Simulation summary

Within SG4, SrBaB2Se5 (No. 1) is found to have an average electronic part of the relative permittivity of 4.822 and a static refractive index n(0) averaged over directions of 2.196.
Within SG4, Hf4CN2 (No. 139) is found to have a mean density of states in a window of roughly ±0.2 eV centred on EF of 0.456 states/eV per atom.
Within GGA-PBEsol, KRb3S2 (No. 115) is found to have a mean atomic volume of 36.6 Å^3/atom.
CuAgCdSiTe4 (I-4) was studied in GGA-PBEsol, where its calculated bandgap energy equals 0.27 eV.